{"formula": "monoclinic C15H7BBr4F2N2", "sg": "C2/c, #15", "xc": "r²SCAN+rVV10", "n(N 2p) per atom summed over filled states": 3.5, "VBM-referenced center of mass of the occupied N 2p partial DOS [eV]": -5.98, "n(Br 4p) per atom summed over filled states": 5.0, "VBM-referenced center of mass of the occupied Br 4p partial DOS [eV]": -3.04, "n(F 2p) per atom summed over filled states": 5.5, "VBM-referenced center of mass of the occupied F 2p partial DOS [eV]": -4.90}
{"formula": "rhombohedral In2Zn2Se5", "sg": "R3m, #160", "xc": "r²SCAN+rVV10", "n(Zn 3d) per atom summed over filled states": 10, "VBM-referenced center of mass of the occupied Zn 3d partial DOS [eV]": -7.01, "n(In 5s) per atom summed over filled states": 1.0, "VBM-referenced center of mass of the occupied In 5s partial DOS [eV]": -6.90, "n(In 5p) per atom summed over filled states": 1.6, "n(Se 4p) per atom summed over filled states": 4.8}
{"formula": "rhombohedral GaZn2MgY4", "sg": "R-3m, #166", "xc": "r2SCAN", "n(Ga 4p) per atom summed over filled states": 2.7, "barycentre of the filled part of the Ga 4p band referenced to the Fermi energy [eV]": -1.68}
{"formula": "cubic cesium hydride", "sg": "Pm-3m, #221", "xc": "r²SCAN+rVV10", "n(Cs 5p) per atom summed over filled states": 6.0, "VBM-referenced center of mass of the occupied Cs 5p partial DOS [eV]": -8.61, "n(H 1s) per atom summed over filled states": 1.6, "VBM-referenced center of mass of the occupied H 1s partial DOS [eV]": -0.75}
{"formula": "orthorhombic VLiRb2O4", "sg": "Cmc2_1, #36", "xc": "r2SCAN", "n(Rb 4p) per atom summed over filled states": 6.0, "VBM-referenced center of mass of the occupied Rb 4p partial DOS [eV]": -8.99, "n(V 3d) per atom summed over filled states": 3.0, "VBM-referenced center of mass of the occupied V 3d partial DOS [eV]": -2.55, "n(O 2p) per atom summed over filled states": 5.0, "VBM-referenced center of mass of the occupied O 2p partial DOS [eV]": -1.47}
{"formula": "SmAgAs2", "sg": "Pnma", "xc": "r2SCAN", "n(Sm 5d) per atom summed over filled states": 2.1, "n(Ag 4d) per atom summed over filled states": 9.8, "barycentre of the filled part of the Ag 4d band referenced to the Fermi energy [eV]": -4.75, "n(As 4s) per atom summed over filled states": 1.6, "barycentre of the filled part of the As 4s band referenced to the Fermi energy [eV]": -10.80, "n(As 4p) per atom summed over filled states": 3.7}
{"formula": "cubic InCu4Zr", "sg": "F-43m, #216", "xc": "r2SCAN", "n(Zr 4d) per atom summed over filled states": 3.3, "barycentre of the filled part of the Zr 4d band referenced to the Fermi energy [eV]": -2.97, "n(Cu 3d) per atom summed over filled states": 9.7, "barycentre of the filled part of the Cu 3d band referenced to the Fermi energy [eV]": -3.80, "n(In 5s) per atom summed over filled states": 1.2, "barycentre of the filled part of the In 5s band referenced to the Fermi energy [eV]": -7.11}
{"formula": "orthorhombic CrTiGe", "sg": "Pnma, #62", "xc": "r2SCAN", "n(Ge 4p) per atom summed over filled states": 3.3, "barycentre of the filled part of the Ge 4p band referenced to the Fermi energy [eV]": -3.30}
{"formula": "tetragonal CuPd2Nb", "sg": "I4/mmm, #139", "xc": "r2SCAN", "n(Nb 4d) per atom summed over filled states": 4.2, "barycentre of the filled part of the Nb 4d band referenced to the Fermi energy [eV]": -3.03, "n(Pd 4d) per atom summed over filled states": 9.2, "barycentre of the filled part of the Pd 4d band referenced to the Fermi energy [eV]": -4.04, "n(Cu 3d) per atom summed over filled states": 9.7, "barycentre of the filled part of the Cu 3d band referenced to the Fermi energy [eV]": -3.22}
{"formula": "YNi2B2C", "sg": "I4/mmm", "xc": "r2SCAN", "n(Y 4d) per atom summed over filled states": 1.9, "barycentre of the filled part of the Y 4d band referenced to the Fermi energy [eV]": -4.00, "n(Ni 3d) per atom summed over filled states": 8.8, "barycentre of the filled part of the Ni 3d band referenced to the Fermi energy [eV]": -2.60, "n(B 2p) per atom summed over filled states": 2.6, "barycentre of the filled part of the B 2p band referenced to the Fermi energy [eV]": -4.92}
{"formula": "monoclinic Au2PtSr2", "sg": "C2/m, #12", "xc": "r2SCAN", "n(Pt 5d) per atom summed over filled states": 9.5, "barycentre of the filled part of the Pt 5d band referenced to the Fermi energy [eV]": -2.49, "n(Au 5d) per atom summed over filled states": 9.8, "barycentre of the filled part of the Au 5d band referenced to the Fermi energy [eV]": -4.54}
{"formula": "monoclinic In2K3CsCl6", "sg": "C2/m, #12", "xc": "r²SCAN+rVV10", "n(In 5p) per atom summed over filled states": 0.8, "n(Cl 3p) per atom summed over filled states": 5.7, "VBM-referenced center of mass of the occupied Cl 3p partial DOS [eV]": -1.99}
{"formula": "monoclinic In3SbSe6", "sg": "P2_1/m, #11", "xc": "r²SCAN+rVV10", "n(In 5s) per atom summed over filled states": 1.0, "VBM-referenced center of mass of the occupied In 5s partial DOS [eV]": -5.85, "n(In 5p) per atom summed over filled states": 1.6, "n(Sb 5s) per atom summed over filled states": 1.9, "VBM-referenced center of mass of the occupied Sb 5s partial DOS [eV]": -8.40, "n(Sb 5p) per atom summed over filled states": 2.4}
{"formula": "orthorhombic PdCa2Si", "sg": "Amm2, #38", "xc": "r2SCAN", "n(Pd 4d) per atom summed over filled states": 9.5, "barycentre of the filled part of the Pd 4d band referenced to the Fermi energy [eV]": -3.46, "n(Si 3p) per atom summed over filled states": 3.8, "barycentre of the filled part of the Si 3p band referenced to the Fermi energy [eV]": -2.18}
{"formula": "rhombohedral MoTeS", "sg": "R3m, #160", "xc": "r²SCAN+rVV10", "n(S 3p) per atom summed over filled states": 4.4, "VBM-referenced center of mass of the occupied S 3p partial DOS [eV]": -3.95}
{"formula": "tetragonal Ga3AgY", "sg": "I-4m2, #119", "xc": "r2SCAN", "n(Y 4d) per atom summed over filled states": 2.1, "barycentre of the filled part of the Y 4d band referenced to the Fermi energy [eV]": -2.42, "n(Ag 4d) per atom summed over filled states": 9.7, "barycentre of the filled part of the Ag 4d band referenced to the Fermi energy [eV]": -5.71, "n(Ga 4s) per atom summed over filled states": 1.0, "barycentre of the filled part of the Ga 4s band referenced to the Fermi energy [eV]": -7.40}